Simulation summary

## MgZn5Te6 (P3m1, No. 156), Au substitutional on Zn (AuZn) (site 2 of 5), 1 in 15
MACE-MPA-0 (machine-learned potential) results
energy of substitution: 1.20 eV

## W2OF8 (C2/m, No. 12)
rVV10 results
DOS within ~0.4 eV of E_F: 0.490 states/eV per atom